{"compound": "cubic silicon carbide", "space_group": "F-43m, No. 216", "system": "substitutional P on the C site at the Si-core 30° Shockley partial, Burgers vector 1/6⟨112⟩, line along ⟨110⟩, glide plane (111), core structure: glide set, with its core atoms paired along the line, one defect per 12.3 Å of line", "method": "HSE06 on r2SCAN geometries", "remark": "the same calculation in r2SCAN missed its lab check in Si", "binding energy to the dislocation in charge state +1 (positive = attractive) [eV]": 0.97}
{"compound": "cubic silicon", "space_group": "Fd-3m, No. 227", "system": "Rh substituting for Si at the vacancy-type Frank partial dislocation, Burgers vector 1/3⟨111⟩, line along ⟨110⟩, fault plane (111), core structure: 5/7 ring, with every atom fourfold, one defect per 15.4 Å of line", "method": "r²SCAN", "remark": "this method missed its lab check", "segregation energy to the dislocation with EF at VBM + 0.15 eV, sign chosen so that positive means attraction [eV]": 1.22, "segregation energy to the dislocation with EF at VBM + 0.54 eV, sign chosen so that positive means attraction [eV]": 1.49}
{"compound": "GaAs", "space_group": "F-43m", "system": "Mn on Ga's site at the As core of the perfect 60° dislocation, Burgers vector 1/2⟨110⟩, line along ⟨110⟩, glide plane (111), core structure: glide set, with a 5/7 ring and a single period, one defect per 16.0 Å of line", "method": "r²SCAN", "remark": "this method missed its lab check in Si; includes the potential of a charged line, which depends on the cell", "segregation energy to the dislocation with EF at VBM + 0.16 eV, sign chosen so that positive means attraction [eV]": 0.71, "segregation energy to the dislocation with EF at VBM + 0.72 eV, sign chosen so that positive means attraction [eV]": 0.55}
{"compound": "cubic indium phosphide", "space_group": "F-43m, No. 216", "system": "V_In at the P core of the 90° Shockley partial dislocation, Burgers vector 1/6⟨112⟩, line along ⟨110⟩, glide plane (111), core structure: glide set, with the double-period reconstruction, one defect per 16.7 Å of line", "method": "dielectric-dependent r2SCAN hybrid on r2SCAN geometries", "remark": "the same calculation in r2SCAN missed its lab check in Si; includes the potential of a charged line, which depends on the cell; a neighbour fills the vacancy at the core or in the bulk", "binding energy to the dislocation (positive = attractive) for a mid-gap Fermi level, charge state -1 at the core and +1 in the bulk [eV]": 1.59}
{"compound": "hexagonal gallium nitride", "space_group": "P63mc, No. 186", "system": "Li substituting for Ga at an undissociated basal screw dislocation, Burgers vector 1/3⟨11-20⟩, line along ⟨11-20⟩, core structure: shuffle set, in the middle of a six-membered ring, one defect per 12.7 Å of line", "method": "HSE06 on r2SCAN geometries", "remark": "the same calculation in r2SCAN missed its lab check in Si", "binding energy to the dislocation in charge state -2 (positive = attractive) [eV]": 1.01, "binding energy to the dislocation in charge state 0 (positive = attractive) [eV]": 1.81, "binding energy to the dislocation in charge state -1 (positive = attractive) [eV]": 1.43}